DFT results

1. amorphous form of InGaZnO4, Ga atom (bonded to 5 O; to 6 O without the defect; 2.75 Å from the defect) at interstitial H (charge -1; as a hydroxyl; nearest metals Ga at 2.2 Å, Zn at 2.3 Å, Ga at 2.7 Å, Ga at 2.7 Å and In at 3.0 Å): DFT (r2SCAN) (remark: such values missed their lab check; a learned potential made the glass; metals trap two of the electrons, and in HSE06 such forms are almost never as stable as charge +1) quadrupole coupling C_Q of ⁷¹Ga 15.2 MHz, field-gradient asymmetry η 0.67